Computed values

When Ga at the W position in W₂C (P3̄1m, trigonal) is calculated with optB86b-vdW on r2SCAN geometries (remark: not checked against measurements), the dissolution energy of Ga with elemental bulk Ga and W as reference states is 1.71 eV.
We ran PBEsol on rescaled r2SCAN geometries on N trapped at a vacancy of Ti in TiRu (Pm3̄m, cubic) (N next to 1 Ru and 4 Ti, one Ru atom moved from its own site to a site of Ti, including the vacancy's formation, N taken from NH3 with release of H2, removed Ti referred to the pure element) (remark: not checked against measurements) and found that its energy of solution ΔE_sol (ZPE not included) is 4.04 eV and its ΔE_sol (with r2SCAN ZPE correction) is 3.64 eV.
We ran rev-vdW-DF2 on r2SCAN+rVV10 geometries on one He atom in amorphous Sc2O3 (at one cell's lowest site, centred 2.06 Å from the nearest atom of the undisturbed glass, closest contact He to Sc 2.29 Å) (remark: not checked against measurements; a learned potential made the glass) and found that its gas insertion energy E_ins (w.r.t. the free gas, negative for binding) is 0.51 eV.
We ran RPBE on r2SCAN geometries on an interstitial Nb atom in ZrC (Fm3̄m, cubic) (remark: not checked against measurements) and found that its solution energy of Nb relative to bulk Nb is 8.20 eV.
When Zn on Ti's site in TiB2 (P6/mmm) (rich limits set by the pure elements or spontaneous vacancies, ignoring other compounds) is calculated with r2SCAN meta-GGA (remark: not checked against measurements; may not be converged with the cell's size), the dissolution energy of Zn from bulk Zn (Ti-rich) is 5.01 eV and the dissolution energy of Zn from bulk Zn (B-rich) is 1.65 eV.
We ran PBEsol on r2SCAN geometries on Mg at the Ni position in Ni₃Si (Pm3̄m, cubic) (rich limits set by the pure elements or spontaneous vacancies, ignoring other compounds) (remark: not checked against measurements) and found that its dissolution energy of Mg from bulk Mg (Ni-rich) is 0.94 eV and its dissolution energy of Mg from bulk Mg (Si-rich) is 0.24 eV.
We ran optB86b-vdW on r2SCAN geometries on K at the Ru position in AlRu (Pm3̄m, cubic) (remark: not checked against measurements; may not be converged with the cell's size) and found that its dissolution energy of K with elemental bulk K and Ru as reference states is 5.19 eV.
When one H2O molecule in amorphous In2O3 (at one cell's lowest site, centred 2.03 Å from the nearest atom of the undisturbed glass, closest contact H to O 1.31 Å) is calculated with rev-vdW-DF2 on r2SCAN+rVV10 geometries (remark: not checked against measurements; a learned potential made the glass; bonds of the glass change; for the intact gas, which may also react with the glass; the energy may include a settling of the glass), the gas insertion energy E_ins (w.r.t. the free gas, negative for binding) is 0.16 eV.